Q: What does r²SCAN give for Sr$_{4}$Cd (Pm$\bar{3}$m)?
A: The softest optical mode frequency at q = 0 (negative if unstable) is 26.40 cm⁻¹, the electron-phonon coupling constant λ is 0.418 and the electronic mean free path ℓ at room temperature is 4.598 nm.

Task: estimate the r²SCAN result for BaLa (P$\bar{3}$m1) (remark: doubtful).
Answer: average v$_{F}$ 2.176 10⁵ m/s